Simulation summary

| Crystal | Symmetry | Case | Theory | Remark | Result |
|---|---|---|---|---|---|
| zinc-blende GaSb | F-43m | C on Ga's site | HSE06 | an unsure finite-size correction; a lower state may be missing; spin-orbit coupling matters here, and is left out; this method missed its lab check | ε(+/0) − E_v 0.48 eV; E_c − ε(+/0) 0.40 eV; ε(0/-) − E_v 0.75 eV; E_c − ε(0/-) 0.13 eV |
| free pair of neutral rubidium and osmium atoms | - | lowest state found, V(r)/(Z_1Z_2e²/4πε_0r) | scalar-relativistic r2SCAN | not checked against measurements | screening function of the repulsive pair potential at 0.35 Å 0.0825; screening function of the repulsive pair potential at 0.4 Å 0.0648; screening function of the repulsive pair potential at 0.45 Å 0.0514; screening function of the repulsive pair potential at 0.5 Å 0.0406; screening function of the repulsive pair potential at 0.6 Å 0.0256; screening function of the repulsive pair potential at 0.7 Å 0.0171 |
| transfer of the cyclic CCHCHCHCH ligand from adsorbed Ru(cyclo[CCHCHCHCH])(C2H5)(CO)2 to the Ru(0001) surface, giving Ru(C2H5)(CO)2* and cyclo[CCHCHCHCH]* | - | - | harmonic transition-state theory on optB88-vdW//rev-vdW-DF2 | the same calculation in rev-vdW-DF2 missed its lab check on barriers | log10 of the reverse rate constant in s⁻¹ at 300 °C, per site at unit coverages 6.6 |
| bare Si(100) in the p(2×2) buckled-dimer reconstruction | - | surface Si atom (bonded to 3 Si, and to C of the adsorbate; 0.2 Å below the adsorbate-free surface's top heavy atom) beside reacted AlMe2Cl (split into CH3AlCl (on Si) and CH3 (on Si)), adsorbate coverage of 0.85 per nm² | PBEsol ΔSCF on r2SCAN+rVV10 geometries | its lab check passed, but had no case like this; other products may be lower | silicon 2p3/2 ionisation energy referred to the adsorbate-free surface's vacuum level after calibration against a single measured line 104.51 eV; Si 2p3/2 core-level shift with respect to the substrate line 0.17 eV |
| the gas-phase dissociation Nb(OEt)3 → Nb(OEt)2 + OEt | - | - | B2GP-PLYP-D3(BJ)//ωB97X-D3(BJ) | not checked against measurements; a structure keeps a stray imaginary mode | D_0 4.27 eV |
| substitutional Ni impurity at a lattice site 2.5 Å beneath the (110) surface of Cu | - | - | BEEF-vdW on rescaled rev-vdW-DF2 geometries | the same calculation in rev-vdW-DF2 missed its lab check on pure metals | substitutional formation energy referenced to ferromagnetic solid Ni and to solid Cu 0.03 eV; segregation energy E_seg with respect to the same type of site at a depth of 3.7 Å (negative if this site is favoured) 0.07 eV |
| polar orthorhombic (Pca2_1) HfO2, La on 12.5% of cation sites, Ce on 6.25% of cation sites, compensating O vacancies on 3.12% of O sites | - | fully relaxed, single Hf26La4Ce2O62 SQS | LDA | not checked against measurements; the polar phase is strongly distorted | mean optical dielectric constant 5.29 |
| the gas-phase dissociative electron attachment e⁻ + SbOBr3 → SbOBr2⁻ + Br | - | - | r2SCAN-D4//ωB97X-D3(BJ) | not checked against measurements | thermodynamic threshold (T = 0 K) -1.85 eV |
| gaseous SiI2 | - | - | PBE0-D3(BJ) | - | Si-I interatomic distance 2.48 angstrom |
| interstitial O2 molecule in a-InZnO with In:Zn = 2:1 | - | site: beside a void, form at q = 0: triplet O2, metal bonds: none on either O | HISS | a learned potential made the glass; not checked against measurements, and a related check on crystals missed; one site in one model | E_c − ε(0/2-) 0.54 eV; E_c − ε(0/-) 1.06 eV; E_c − ε(-/2-) 0.02 eV |
| aluminum on the gallium site with added hydrogen near the interface of a-SiO2 on a-InGaZnO4 | - | at a depth of 6.4 Å in amorphous InGaZnO4 from interface 1 | r2SCAN | one site in one model; this method missed its lab check | d(O-H), q = +1 1.030 angstrom; harmonic ν(O-H) at charge state +1 2450 cm⁻¹; harmonic ω(O-D) at charge state +1 1783 cm⁻¹ |
| free pair of neutral scandium and strontium atoms | - | lowest electronic state found, unrestricted calculation | scalar-relativistic Hartree-Fock | unlike r2SCAN's | number of spin-up minus spin-down electrons with the atoms 0.35 Å apart 3; number of spin-up minus spin-down electrons with the atoms 1 Å apart 5; number of spin-up minus spin-down electrons with the atoms 2 Å apart 1; number of spin-up minus spin-down electrons with the atoms 2.2 Å apart 1; number of spin-up minus spin-down electrons with the atoms 2.4 Å apart 1 |
| the gas-phase ion-pair formation e⁻ + AuMe(NH3) → AuMe⁻ + NH3⁺ + e⁻ | - | - | CCSD(T)//ωB97X-D3(BJ) | not checked against measurements | thermodynamic threshold (T = 0 K) 10.77 eV |
| Ge solute at the Σ9(114)[1-10] STGB in bcc Mo | - | Γ = 1/0.84 atoms/nm² | RPBE | only its sign in r2SCAN was checked against measurements | Rice-Wang strengthening energy per solute atom (positive = strengthening, negative = embrittling), solute in its most stable site on either fracture surface -1.19 eV |
| amorphous 1:3:2 indium-gallium-zinc oxide | - | Ga atom (with a share of the trapped electrons; neighbours O at 1.85, 1.89 and 1.97 Å; nearest metal In at 2.64 Å; 1.71 Å from the defect) at an O vacancy (charge 0; the missing O was bonded to 3 In and 1 Ga; nearest metals Ga at 1.7 Å, In at 2.2 Å, In at 2.5 Å, In at 2.6 Å and Zn at 3.1 Å) | r2SCAN | not checked against measurements; a learned potential made the glass; with the core hole its sign may differ | initial-state Ga 1s binding energy relative to the average for gallium in the defect-free film -0.17 eV; initial-state contribution to the Ga 1s binding energy shift, referenced to the same atom with no defect present 0.08 eV |
| gas-phase dissociation InH3(NCMe)⁺ (in loosely held pieces) → InH2(NCMe)⁺ + H | - | NCMe: acetonitrile | ωB97M-V//ωB97X-D3(BJ) | not checked against measurements | reaction energy for dissociation at 0 K 0.03 eV |